First-principles data

According to r2SCAN, Li2BeH4 (lithium tetrahydroberyllate) in #88 has a D_calc of 0.62 g/cm³ and a cohesive energy per atom of 2.64 eV/atom.